Crystal & Case & Method & Mean QTAIM charge q(Hf) of 2 atoms 3.5 Å from the centre of the defect [e] & Bader charge of one O atom 3.5 Å from the defect center [e] & Mean QTAIM charge q(Hf) of 2 atoms 3.7 Å from the centre of the defect [e] & Bader charge of one O atom 3.9 Å from the defect center [e] \\
\hline
monoclinic HfO$_{2}$ & nearest-neighbor Si$_{Hf}$–N$_{i}$ pair, defect charge of +3 & r2SCAN & 2.65 & -1.31 & 2.65 & -1.34 \\